Calculated properties

| crystal | space group | case | functional | remark | result |
|---|---|---|---|---|---|
| W2N | P-31m | - | r2SCAN+rVV10 | - | density of states within about 0.2 eV of the Fermi level 0.520 states/eV per atom |
| TiPd2 | I4/mmm | under 20 GPa | r2SCAN | - | density of states within about 0.2 eV of the Fermi level 0.584 states/eV per atom; mean Fermi velocity 3.718 10⁵ m/s |
| TiRhPtCu | Pmmm | under 3 GPa | PBEsol | - | density of states within about 0.2 eV of the Fermi level 0.208 states/eV per atom; mean Fermi velocity 4.092 10⁵ m/s |
| Li2TcF6 | P-3m1 | - | vdW-DF3-opt2 | doubtful: the average over energy may be far from the value at the Fermi level itself, and can even change the other way | density of states within about 0.2 eV of the Fermi level 1.736 states/eV per atom |